Calculated properties

Compound; Space group; System; Method; Remark; Result
Si0.5Ge0.5(100)-(2×1), with one H on each dimer atom; -; "surface Si atom (bonded to H, Si and Ge, and to O of the adsorbate; level with the adsorbate-free surface's top heavy atom) beside reacted tBuOH (split into C4H9O (on Si) and H (on Ge)), coverage 0.82 per nm²"; r²SCAN+rVV10; "one random arrangement of the alloy; other products may be lower"; "d(Si–H) 1.50 Å; silicon–silicon bond length 2.36 Å; d(Si–Ge) 2.40 Å; r(Si_surf–O_ads) 1.64 Å"
Si; -; Ga–Cr defect pair (Ga_Si–Cr_i), charge +1, spin 2, about Cs symmetry, nucleus: Si with 3 Si at 2.35 to 2.38 Å, 1 Ga at 2.53 Å and 1 Cr at 2.66 Å, 2.66 Å from the atom with the most spin, mean of 2 alike; PBEsol on HSE06 geometries; -; Voronoi spin population of the atom 0.038 electrons
HfZrO4; Pc; La–N defect pair (LaZr–NO), polar orthorhombic phase, Hf and Zr in alternate (001) planes, charge +2, on the O site with 2 Hf at 2.04 to 2.13 Å and 1 Zr at 2.17 Å, atom: Hf with 6 O at 2.08 to 2.22 Å and 1 N at 2.28 Å, 2.2 Å from the defect; r2SCAN; -; "ground-state Bader charge of Hf 2.61 e; Hf Bader charge variation ΔQ with respect to the perfect lattice -0.05 e"
4H-SiC; P63mc; Cl on C's site next to Ti on Si's site, 4H polytype, charge +2, spin 1/2, on the quasi-cubic site of C and the quasi-cubic site of Si, about Cs symmetry, nucleus: Si with 4 C at 1.85 to 1.94 Å, 2.67 Å from the atom with the most spin, mean of 2 alike; DD-PBE0 on HSE06 geometries; the isotropic part lacks core polarization; "²⁹Si isotropic hyperfine coupling constant -21.3 MHz; axial component b of the ²⁹Si hyperfine tensor (A∥ = a + 2b) -0.89 MHz"
gaseous SiF2Cl; -; name: chlorodifluorosilyl radical; binary-encounter-Bethe (BEB) theory on G0W0 levels//ωB97X-D3(BJ); this method missed its lab check; maximum total ionisation cross section by electron impact 7.86 Å²
amorphous In-Zn-O with In:Zn = 1:2; -; O atom (bonded to 1 In and 3 Zn at 1.92 to 2.19 Å), quenched, defect-free, sample ID 7; r2SCAN; "such values missed their lab check; a learned potential made the glass"; "¹⁷O quadrupole coupling constant (C_Q) 1.95 MHz; EFG tensor asymmetry 0.64"
diamond-cubic Ge; Fd-3m; As on Ge's site next to N on Ge's site, at the measured lattice, charge 0, C3v symmetry, local vibrational mode: the only one, 2-fold degenerate; r2SCAN; -; "harmonic wavenumber ν̃ 573 1/cm; harmonic vibrational frequency (64-site supercell, single k-point) 589 1/cm; harmonic vibrational frequency with the defect's ¹⁴N replaced by ¹⁵N 555 1/cm"
CHCHC/Ir(100) adsorption system; -; -; optB88-vdW//rev-vdW-DF2; the same calculation in rev-vdW-DF2 missed its lab check; E_form using CH4 gas and H2 gas as references 2.69 eV
isolated GaN(0001) slab of 7 cation planes built from the P6_3mc wurtzite phase; -; 2 × 2, OH⁻ and H⁺ adsorbed on the positive and negative faces respectively, 3 of each per cell, 1 In for Ga per 35 Å² cell in the outermost cation layer on the negative side; r²SCAN+rVV10; "not checked against measurements; sensitive to the arrangement of H; the k-mesh can miss a band edge"; "ionization energy (IE) of the surface toward which the polarization points 5.12 eV; VBM depth below the vacuum level of the negative polar face 4.14 eV; electron affinity of the positive polar surface 2.99 eV; Eea (negatively polarised face) 2.01 eV; computed band gap (counting any surface states) 2.13 eV"
gaseous Mg(Me-amd); -; name: (N,N'-dimethylacetamidinato)magnesium; ωB97M-V//ωB97X-D3(BJ); not checked against measurements; adiabatic ionisation potential (AIP) 5.67 eV
a Si vacancy near the interface of HfO2 on Si(001); -; 1.7 Å into the Si from interface 1, the upper (001) face of Si against HfO2, at a site bonded to 4 Si; HSE06; "one site in one model; the defect moves or rebonds away from this site; includes a wider rearrangement of the stack; not converged with the cell's size; this method missed its lab check; includes rebonding"; "E − Ev of Si for the vertical 0 → +1 transition -0.01 eV; Franck-Condon shift in the final state of the 0 → +1 charge transition 0.14 eV; mass-weighted distortion ΔQ (+1/0) 28.9 amu^½ Å"
gas-phase oxygen transfer Ir(Me-amd)(CO)2 + N2O → IrO(Me-amd)(CO)2 + N2; -; Me-amd: N,N'-dimethylacetamidinate; PBE0-D3(BJ)//ωB97X-D3(BJ); the same calculation in ωB97M-V missed its lab check on transition metals' reaction enthalpies; reaction enthalpy ΔHr (298 K) 14.0 kJ/mol
Ag substituting for Al at the Σ5 (310)[001] symmetric tilt grain boundary in L12 Al3Sc; -; one solute atom per 1.06 nm²; RPBE; not checked against measurements; solute-induced change in the work of separation per solute atom in the Rice-Wang model, solute staying where cleavage leaves it (negative = embrittling) 0.39 eV
reaction AlH(dmap)* → AlH* + dmap* on Al/Cu-terminated θ-CuAl2(101); -; dmap: 1-dimethylamino-2-propoxide; RPBE//rev-vdW-DF2; "the surface itself rearranges; DFT didn't follow the whole path"; activation barrier relative to the adsorbed reactant 1.15 eV
amorphous indium gallium zinc oxide with an atomic ratio of In:Ga:Zn = 2:1:1; -; 99 O atoms, quenched, defect-free, sample ID 8; r2SCAN; "not checked against measurements; a learned potential made the glass"; "average initial-state O 1s binding energy shift of the 7 atoms bonded to 2 In and 1 Ga, relative to the average over all O atoms -0.10 eV; mean initial-state ΔEB(O 1s) of the 12 atoms bonded to 2 In, 1 Ga and 1 Zn (vs. mean of all O) 0.21 eV; average initial-state O 1s binding energy shift of the 6 atoms bonded to 2 In and 2 Zn, relative to the average over all O atoms 0.11 eV; initial-state ΔBE(O 1s), avg. of the 4 atoms bonded to 3 In vs. avg. of all O -0.31 eV; average initial-state O 1s binding energy shift of the 12 atoms bonded to 3 In and 1 Ga, relative to the average over all O atoms 0.11 eV; average initial-state O 1s binding energy shift of the 13 atoms bonded to 3 In and 1 Zn, relative to the average over all O atoms -0.24 eV"
PH3 on an AlN(0001) slab with OH on three out of four top Al atoms and H2O on the others; -; molecularly adsorbed at 1.00 per nm²; r²SCAN+rVV10; "the slab has an unscreened polarization field; the surface is metastable, as it has a lower form"; "net Bader charge of the adsorbate 0.03 e; adsorption-induced change in vacuum level, ΔE_vac -0.15 eV"